NbAl2LiN4 [P2_1], (1 0 -1) facet by r²SCAN → ionization energy 4.64 eV
LaBN2 [P21], (100) surface by r2SCAN+rVV10 → ionization energy 5.05 eV
Zn2Ge5N8 [Cmc21], (010) surface by r²SCAN → ionization energy 5.54 eV
Sn3Ti4ZrO16 [Pc], (0 1 0) facet by r²SCAN → ionization energy 8.18 eV
TlSbP2S6 [P21], (10-1) surface by r²SCAN → ionization energy 6.25 eV
MgP2 [Pna2_1], (1 0 0) facet by r²SCAN → ionization energy 4.63 eV
TiHgCu2Se4 [I-42m], (0 0 1) facet by r²SCAN → ionization energy 5.56 eV
cadmium metatantalate [Pnma], (2 0 1) facet by r²SCAN → ionization energy 6.28 eV